First-principles data

DFT-r2SCAN predicts that NbNi₂TiZn₂ in P3̄m1 has a DOS within ~0.2 eV of E_F of 0.456 states/eV per atom.